Crystal & Symmetry & System & lab value & Theory & Remark & Result \\
\hline
hexagonal VHf & P$\bar{6}$m2 & - & - & AM05 & - & density of states within about 0.2 eV of the Fermi energy 1.426 states/eV per atom; Fermi velocity averaged over the Fermi surface 2.380 10⁵ m/s; degree of spin polarisation around E$_{F}$ 44.53 %; largest local spin magnetic moment μ$_{spin}$ 0.947 μB \\
cubic CdIrLi$_{2}$ & F$\bar{4}$3m & - & - & optB86b-vdW & - & density of states within about 0.2 eV of the Fermi energy 0.352 states/eV per atom; Fermi velocity averaged over the Fermi surface 5.269 10⁵ m/s \\
L12 NiFe$_{3}$ & Pm$\bar{3}$m & -2.4% (111) biaxial strain & - & DFT-PBEsol & - & density of states within about 0.2 eV of the Fermi energy 1.494 states/eV per atom; degree of spin polarisation around E$_{F}$ 28.82 %; largest local spin magnetic moment μ$_{spin}$ 1.635 μB; mean biaxial stress (tension positive) -11.77 GPa \\
monoclinic Co$_{2}$Ag$_{2}$TeO$_{6}$ & C2/m & - & - & PBE+U & - & largest local spin magnetic moment μ$_{spin}$ 2.710 μB \\
MoCoAl4 & R-3m & - & - & PET-OMat-S (machine-learned potential) & doubtful: it relaxed to a cell whose proportions differ from the given one's by over 8% & softest optical mode frequency at q = 0 (negative if unstable) 164.2 cm⁻¹ \\
monoclinic Ni$_{3}$Pt$_{2}$Fe$_{4}$Mn & Pm & uniaxial [010] strain of +1% & - & MACE-MPA-0 (machine-learned potential) & - & total energy per atom referenced to zero strain 0.812 meV per atom; applied uniaxial stress (σ > 0 for tension) 2.003 GPa \\
rhombohedral InY$_{4}$N$_{5}$ & R$\bar{3}$m & - & - & DFT-PBEsol & - & effective mass of electrons 0.31 m_0 \\
monoclinic VTiNb$_{2}$O$_{8}$ & Cm & uniaxial [010] strain of +0.75% & - & MACE-MPA-0 (machine-learned potential) & - & total energy per atom referenced to zero strain 0.366 meV per atom; applied uniaxial stress (σ > 0 for tension) 1.148 GPa \\
EuMg2Sb2 & P-3m1, trigonal & in the CaMg2Sb2 lattice & - & WC & - & largest local spin magnetic moment μ$_{spin}$ 6.812 μB \\
HfZr & P-6m2 & - & - & DFT-PBEsol & - & length of lattice vector a 3.171 Å; cell parameter along the c axis 5.054 Å; mass density 10.17 g/cc; mean nearest-neighbour distance 3.121 Å \\
γ-copper(I) chloride & - & - & band gap 3.4 eV & rev-vdW-DF2 & - & calculated lowest direct band-gap energy E$_{dir}$ 0.305 eV \\
monoclinic Pt$_{4}$SiPb$_{3}$ & Pm & using the Pt$_{4}$SiGe$_{3}$ cell parameters & - & DFT-PBEsol & - & density of states within about 0.2 eV of the Fermi energy 0.212 states/eV per atom \\
hexagonal Zr$_{3}$Si$_{3}$P$_{8}$ & P$\bar{6}$ & under 15 GPa pressure & - & DFT-PBEsol & - & length of lattice vector a 8.883 Å; cell parameter along the c axis 3.273 Å; mass density 4.497 g/cc; mean nearest-neighbour distance 2.283 Å; shortest P–neighbor distance in the first coordination shell 2.183 Å; distance from phosphorus to the furthest atom in its first coordination sphere 2.607 Å \\
TaWB4 & P-6m2 & - & - & SCAN & doubtful: it includes the strain energy of another functional's geometry & E$_{form}$ -0.44 eV per atom \\
tetragonal SnCuO$_{2}$ & I4mm & - & - & DFT (LDA) & doubtful & net magnetic moment μ 0.00 μB/atom \\
delafossite CuRhO2 & R-3m & +1.6% uniaxial strain along [1-100] & - & DFT-HSE06 & - & calculated lowest direct band-gap energy E$_{dir}$ 3.029 eV \\